Computed values

We ran DFT (r2SCAN) on Cr2TeSe2 (Immm, no. 71) and found that its imaginary dielectric function ε_2 (interband only) at 3 eV is 11 and its imaginary dielectric function ε_2 (interband only) at 5 eV is 6.0.
When TaCuGe (Pnma, no. 62) is calculated with DFT (r2SCAN), the mean Ta Bader volume is 15.2 Å³, the mean Cu Bader volume is 12.3 Å³ and the mean Ge Bader volume is 16.2 Å³.